DFT results

[HSE06 ΔSCF on r2SCAN geometries] 2H-molybdenum(IV) sulfide (space group #194), (O(S)–Ti(Mo)) defect complex, 2H polytype, at the measured lattice, charge 0, atom: Mo with 1 O at 2.05 Å and 5 S at 2.39 to 2.41 Å, 2.0 Å from the defect (remark: such values missed their lab check, which had only other elements): Mo 3d core-level shift relative to the perfect crystal = 0.01 eV
[PBEsol ΔSCF on r2SCAN geometries] tungstenite (tungsten(IV) sulfide) (space group #194), (Cl(S)–Mo(W)) defect complex, 2H polytype, at the measured lattice, charge +1, atom: Mo with 5 S at 2.39 to 2.40 Å and 1 Cl at 2.46 Å, part of the defect (remark: such values missed their lab check, which had only other elements): Mo 3d BE shift referenced to the molybdenum-on-tungsten defect with charge 0 = 0.62 eV
[LAK ΔSCF on r2SCAN geometries] Mo(110)/a-Al2O3/Mo(110) stack with 6.2 extra O atoms per nm², Mo atom (bonded to 1 O at 2.21 Å, 9 Mo at 2.59 to 3.25 Å and 1 Al at 2.75 Å; bonded to the added Al; in the electrode's outer plane) at Al on Mo's site (1.0 Å outside the electrode's outer plane) in a stack (remark: atoms' shifts narrowly missed their lab check; one small model of the interface; the stack has a lower, rebuilt form): Mo 3d CLS vs. the same atom with the defect absent = -0.28 eV